* ordered W0.75Mo0.25 [Cmmm], (010) surface, 4.5 Å slab: r2SCAN vacuum work function 4.6 eV
* Ag3Sn [Pmmn], (100) surface, 9.6 Å slab: PBEsol vacuum work function 4.5 eV
* Fe [Fm-3m], (001) surface, 15.3 Å film: r2SCAN (remark: doubtful) vacuum work function 5.0 eV [measured: Fe (bcc, Im-3m): work function 4.68 eV (single crystal, (001) face)]
* Ag3Sb [Pmmn], (100) surface, 12.0 Å slab: PBE vacuum work function 4.5 eV
* NbCoPb [F-43m], (110) surface, 4.2 Å slab: PBEsol vacuum work function 4.2 eV
* Ti (titanium), (0001) film, approximately 12 Å thick: r2SCAN vacuum work function 4.7 eV
* NbSSe, P_Se defect in a sheet, with 8.33% phosphorus: r²SCAN+rVV10 (remark: doubtful) vacuum work function 6.1 eV
* Nb2V2CN3 [Cm], (010) surface, 4.6 Å film: PBE vacuum work function 3.9 eV
* L12 TaCo3 [Pm-3m], (111) surface, 6.2 Å slab: PBE vacuum work function 4.9 eV
* CdF2, neutral F vacancy in a sheet, 36-atom cell: PBE (remark: doubtful) vacuum work function 5.2 eV
* 3R-copper indium oxide, (10-10) surface, 5.8 Å slab: PBE vacuum work function 5.6 eV
* TiSi (titanium monosilicide), (010) film, t ≈ 12 Å, outermost Ti atoms replaced with Ta: PBEsol vacuum work function 4.0 eV
* face-centered cubic ruthenium, (111) surface, 8.7 Å slab: r2SCAN vacuum work function 4.9 eV [measured: Ru (P63/mmc): work function 4.6 eV (polycrystal)]
* TiSb2 (titanium diantimonide) [I4/mcm], (101) surface, 8.7 Å slab: PBEsol vacuum work function 4.2 eV
* B2 TiOs [Pm-3m], (110) surface, 10.8 Å film: PBEsol vacuum work function 4.8 eV
* NbWS4 [Pm], sheet, 2 layers thick: LDA vacuum work function 6.2 eV
* ordered TaAs0.5P0.5 [Imm2], (010) surface, 8.5 Å slab: PBEsol vacuum work function 4.8 eV
* 4H-gold [P6_3/mmc], (0001) surface, 7.2 Å slab: PBEsol vacuum work function 5.3 eV [measured: Au (phase not stated): work function 5.1 eV (typical value, very clean surface)]
* WMoReS6 [Cm], sheet, 2 layers: rev-vdW-DF2 vacuum work function 4.4 eV
* BaCr2As2 [I4/mmm], (101) surface, 7.8 Å slab: PBE (remark: not the ground state) vacuum work function 3.9 eV
* PdAu, (11-20) film, roughly 7 Å in thickness, a {110} face of the cubic parent, outermost palladium substituted with platinum: PBEsol vacuum work function 5.2 eV
* ScSbSTe2, Ge_Sb defect in a sheet, with 14.3% germanium: PBE (remark: doubtful) vacuum work function 4.7 eV
* hexagonal close-packed yttrium, (10-11) surface, 13.6 Å slab: vdW-DF-C09 vacuum work function 2.5 eV [measured: Y (hcp, P63/mmc): work function 3.1 eV (polycrystal)]
* Co3Fe [Pm-3m], (111) surface, 6.0 Å slab: LDA vacuum work function 4.3 eV